Calculated properties

HSE06 predicts that the Rh_Al defect in sapphire (aluminum oxide) (charge -2, spin 1, about C3 symmetry, nucleus: Al with 6 O at 1.91 to 1.93 Å, 2.66 Å from the atom with the most spin) has a ²⁷Al quadrupolar coupling constant of 1.65 MHz, a nuclear quadrupole coupling asymmetry η of 0.00, an integrated spin magnetization in the atom's Voronoi volume of -0.004 electrons, a Ns↑ − Ns↓ in the atom's PAW sphere of -0.001 electrons, an integrated p spin density inside the atomic PAW sphere of -0.001 electrons and a d-projected spin magnetization within the atom's PAW sphere of -0.001 electrons.

r2SCAN on HSE06 geometries predicts that a nearest-neighbor V_Al–Ge_Al pair in wurtzite aluminum nitride (charge +1, spin 3/2, about Cs symmetry, nucleus: Al with 4 N at 1.87 to 1.89 Å, 1.88 Å from the atom with the most spin, mean of 2 alike) (remark: the sign means little, as η is near 1) has a ²⁷Al quadrupolar coupling constant of -2.76 MHz.